According to ωB97X-D3(BJ), the reactant complex (RC) of the oxidative addition NiCl2(g) + N2H4(g) → Ni(NH2)2Cl2(g) (total spin 1) has a N-N distance (bond that the reaction breaks) of 1.43 Å, a N-N Mayer bond order (bond that the reaction breaks) of 1.07, a Ni-N distance (shorter bond that the reaction forms) of 2.04 Å, a Ni-N Mayer bond order (shorter bond that the reaction forms) of 0.50, a Ni-N distance (longer bond that the reaction forms) of 2.92 Å and a Ni-N Mayer bond order (longer bond that the reaction forms) of 0.00.